First-principles data

YSc2AlN4 (Cm), (010) surface, 7.9 Å film by PBEsol -> avg. NN distance rNN 2.046 Å, z_max − z_min of the slab's atomic positions 6.531 Å, closest atom–atom distance 1.826 Å
tetragonal zircon BiVO4 (I4_1/amd), (110) surface plane, 10.3 Å thin film by r2SCAN -> electron affinity (EA) 5.14 eV
Ba4ZrSnTi2O12 (Pmm2) by PBEsol -> mean interatomic distance between zirconium and its 6 nearest neighbouring atoms 2.074 Å
AgBiS2 (R-3m), (11-20) surface plane, 4.0 Å thin film by LDA -> electron affinity (EA) 3.71 eV
YLuCl6, nanosheet by PBEsol -> VBM depth below vacuum 8.29 eV
In4Ga3As7 (Cm), neutral vacancy on the As sublattice (site 4 of 7), supercell of 42 atoms by r2SCAN+rVV10 -> calculated highest occupied to lowest unoccupied eigenvalue gap 0.000 eV
Pb5SeTe4 (R-3m), (11-20) surface plane, 4.5 Å thin film by PBEsol -> avg. NN distance rNN 2.959 Å, z_max − z_min of the slab's atomic positions 2.536 Å, closest atom–atom distance 2.821 Å
hcp Tc (P6_3/mmc), (0001) surface plane, 17.6 Å thin film by PBE -> avg. NN distance rNN 2.619 Å, z_max − z_min of the slab's atomic positions 15.27 Å, closest atom–atom distance 2.590 Å
Mg2Hg2ZnTe5 (Cm), (010) surface plane, 4.5 Å thin film by PBEsol -> VBM depth below vacuum 5.44 eV
Pb2SSe (C2/m), substitutional Al on the Pb site (next to 2 S and 4 Se), x_Al = 25% by LDA -> calculated highest occupied to lowest unoccupied eigenvalue gap 0.000 eV
Al6PAs3Sb2 (Cm), neutral vacancy on the As sublattice (site 2 of 3), supercell of 36 atoms by PBE -> average outward displacement of the defect's nearest neighbors -0.262 Å, max. displacement of host atoms 0.604 Å
Sn4S5Te3 (R3m) by PET-OMat-S (machine-learned potential) -> polycrystalline shear modulus in the Voigt-Reuss-Hill approximation 16.24 GPa, polycrystalline Young's modulus (Hill) 41.99 GPa, second-order elastic constant C11 57.76 GPa, second-order elastic constant C12 28.01 GPa, second-order elastic constant C13 19.31 GPa, second-order elastic constant C33 55.78 GPa
orthorhombic WB, (001) surface plane, 9.3 Å thin film by r2SCAN (remark: doubtful: it includes the strain energy of another functional's geometry) -> surface energy σ 3.57 J m⁻²
BiSbS3 (R3m), sheet, 3 layers by PBE+D3 (remark: doubtful) -> VBM depth below vacuum 5.72 eV
HfNi2Sb (P6_3/mmc) by RPBE (remark: doubtful: it includes the strain energy of another functional's geometry) -> ΔEf -0.43 eV atom⁻¹
NbW2S6 (Cm), sheet, 2 layers by PBE+D3(BJ) -> cleavage energy 0.65 J m⁻²
BaSrNb2O6 (Fm-3m), neutral vacancy on the O sublattice, supercell of 30 atoms by PBE -> near-Fermi-level density of states (DOS, window half-width ≈ 0.4 eV) 0.327 states/eV per atom
Mo2SSe3 (P2/m), sheet, 2 layers by PBE+D3(BJ) -> avg. NN distance rNN 2.463 Å, vertical height h between the lowest and highest atoms 9.806 Å, average spacing between neighboring layers 6.366 Å
Au by PBEsol -> bulk modulus K 175 GPa; vs lab value: bulk modulus = 171 GPa (isothermal)
orthorhombic SrZrO3 (Pnma), (001) surface plane, 8.6 Å thin film by r2SCAN -> VBM depth below vacuum 6.00 eV
MgZn5O6 (P3m1) by PBE0 -> calculated largest Eg near the Fermi energy 3.471 eV, calculated highest occupied to lowest unoccupied eigenvalue gap 3.471 eV
MgB2TiO6 (R-3), neutral antisite Ti on the Mg sublattice, 40-atom host supercell, chemical potentials taken from the elemental phases by PBEsol -> formation energy 0.93 eV
HfZrSe3Te (Pm) by LDA (remark: doubtful) -> near-Fermi-level density of states (DOS, window half-width ≈ 0.2 eV) 0.156 states/eV per atom
ThGeSe (I4/mmm), substitutional Cl on the Se site, x_Cl = 25% by r2SCAN -> a 4.082 Å, cell parameter along the c axis 17.38 Å, average bond length at the dopant site (5 nearest neighbors) 3.097 Å, per-atom volume change ΔV/V0 -0.480 %
ZrTiSi4 (Amm2), (010) surface, 5.4 Å film by PBE -> surface energy σ 1.99 J m⁻²
GeBiSbSe4 (R3m) by HSEsol (remark: doubtful: the step to a band edge, which was taken from another method's bands, may not hold here) -> calculated highest occupied to lowest unoccupied eigenvalue gap 0.191 eV
SnGeO4 (P2/c), neutral vacancy on the Sn sublattice, supercell of 24 atoms by LDA -> total magnetic moment per cell 4 μ_B, largest atomic spin magnetic moment 0.669 μ_B
LuF3 (P-3m1) by LDA -> calculated band gap 6.36 eV
Mg3In2SiO8 (P1), neutral vacancy on the In sublattice (site 1 of 2), supercell of 28 atoms by r2SCAN -> average outward displacement of the defect's nearest neighbors 0.163 Å, max. displacement of host atoms 0.280 Å
CdZnSeTe (R3m), (11-20) surface plane, 8.6 Å thin film by PBEsol -> VBM depth below vacuum 5.47 eV
chalcopyrite AgInS2, (110) surface plane, 8.4 Å thin film by HSE06@PBE -> VBM depth below vacuum 6.66 eV
WMo2S2Se4 (Cm), nanosheet, 1-layer slab by optB88-vdW -> VBM depth below vacuum 5.59 eV